Simulation summary

With r2SCAN+rVV10, we obtain for CsCl-type CsI an electron effective mass m* of 0.55 m_0. When it is measured, the electron mass is 0.96 m_e (CsCl type, polaron mass).

With r2SCAN, we obtain for Na3P [P63cm, hexagonal] an electron effective mass m* of 0.15 m_0.